At the GGA-PBEsol level, intergranular diffusion of Ag along the Σ9 (221)[1-10] symmetric tilt boundary in fcc Au (remark: the same calculation in r2SCAN missed its lab check; may depend on the cell's width) shows an activation energy for migration of the Ag interstitial or interstitialcy along [1-10] of 0.52 eV.